Calculated properties

crystal & symmetry & theory & result \\
\hline
Zr5P10O28F14 & C2/m & r2SCAN+rVV10 & ρ 3.19 g/cm^3; signed distance to the hull of all other phases (positive above) 6 meV/atom; E$_{coh}$ 5.76 eV/atom \\
Ca$_3$Ga$_3$As$_4$ & P2$_1$/m, No. 11 & r2SCAN & ρ 4.50 g/cm^3; signed distance to the hull of all other phases (positive above) 12 meV/atom; E$_{coh}$ 3.57 eV/atom \\
Li$_2$MoTe$_3$ & C2/m, No. 12 & r2SCAN & ρ 5.87 g/cm^3; signed distance to the hull of all other phases (positive above) 188 meV/atom; E$_{coh}$ 3.16 eV/atom; density of states at the Fermi level 0.27 per eV per atom \\
LiCuMnGeO$_4$ & I-4, No. 82 & r2SCAN+U & ρ 4.64 g/cm^3; signed distance to the hull of all other phases (positive above) 66 meV/atom \\
NiIr2O5 & C2/m & r2SCAN+U & ρ 10.44 g/cm^3; signed distance to the hull of all other phases (positive above) 53 meV/atom; density of states at the Fermi level 0.35 per eV per atom \\
Co$_2$IrSn & P-3, No. 147 & r2SCAN & ρ 11.66 g/cm^3; signed distance to the hull of all other phases (positive above) 118 meV/atom; E$_{coh}$ 4.97 eV/atom; density of states at the Fermi level 0.54 per eV per atom \\
V$_4$ZnSi$_3$ & P-6c2, No. 188 & r2SCAN & ρ 5.46 g/cm^3; signed distance to the hull of all other phases (positive above) 191 meV/atom; E$_{coh}$ 4.60 eV/atom; density of states at the Fermi level 0.65 per eV per atom \\
GeNbSbO$_5$ & Cmcm, No. 63 & r2SCAN+rVV10 & ρ 5.91 g/cm^3; signed distance to the hull of all other phases (positive above) 192 meV/atom; E$_{coh}$ 5.45 eV/atom; density of states at the Fermi level 0.16 per eV per atom \\